DFT results

Calculations on a Hf atom (bonded to 6 O at 1.94 to 2.58 Å; 2.3 Å from the defect's centre; 1.0 Å into the monoclinic HfO2 from the interface) at an O vacancy (charge 0; 2.6 Å into the monoclinic HfO2 from the interface) in a stack of HfO2 (monoclinic, (001) orientation) on SiO2 (amorphous) with hybrid DFT (HSE06) (remark: one small model of the interface) yield an intrinsic-atomic-orbital (IAO) charge of Hf (ground state) of 1.46 e.